Simulation summary

CaAgZnSi2 in I-4m2, +3% biaxial strain in the (001) plane, other dimensions held by PET-OMat-S (machine-learned potential) (remark: without LO-TO splitting) → highest zone-center phonon 414 cm-1
tetragonal B2NP in P-4m2, at 4 GPa by optB86b-vdW (remark: without LO-TO splitting) → highest zone-center phonon 915 cm-1